With DFT (PBEsol), we obtain for Fe substituting for Rh in Mg4RhCu3 [P4/mmm] (1 in 4) an energy of substitution of 2.0 eV.
With DFT (r2SCAN), we obtain for a substitutional indium impurity at the zinc site in Ir₂Zn₂Ga [No. 127] (site fraction 1/12) an energy of substitution of 0.2 eV.
With DFT (PBEsol), we obtain for Ga substituting for B in YB [R-3m] (1 in 14) an energy of substitution of 0.9 eV.
Calculations on a substitutional antimony impurity at the bismuth site (next to 3 Al and 1 Ga) in GaAlBi₂ [No. 160] (site fraction 1/14) with PET-OMat-S (machine-learned potential) yield an energy of substitution of -0.4 eV.
Calculations on a substitutional indium impurity at the tin site (site 2 of 2) in Zr₂Sn₃S₁₀ [No. 164] (site fraction 1/9) with DFT (r2SCAN) (remark: doubtful: it includes the strain energy of another functional's geometry) yield an energy of substitution of 0.8 eV.
With DFT (r2SCAN), we obtain for Zr substituting for Ta (site 2 of 2) in Ta4VMoC4 [P-1] (1 in 12) an energy of substitution of -0.2 eV.
With vdW-DF3-opt1, we obtain for Pt substituting for Si in ThSi2-type YSi2 [I41/amd] (1 in 20) (remark: doubtful: it includes the strain energy of another functional's geometry) an energy of substitution of -2.9 eV.
With hybrid DFT (HSE06), we obtain for a substitutional cadmium impurity at the sodium site (site 2 of 2) in Na₂LiScCl₆ [No. 146] (site fraction 1/6) (remark: doubtful: it includes the strain energy of another functional's geometry) an energy of substitution of 3.3 eV.